{"formula": "pristine copper (111) substrate", "case": "surface Cu atom (bonded to H and 9 Cu; level with the adsorbate-free surface's top heavy atom; one of 2 alike) beside reacted H2 (split into 2 × H (on Cu)), at a coverage of 1.14/nm²", "xc": "r2SCAN+rVV10", "remark": "other products may be lower", "bond length Cu-H [Å]": 1.60, "shortest bond length Cu-Cu [Å]": 2.46, "longest bond length Cu-Cu [Å]": 2.57}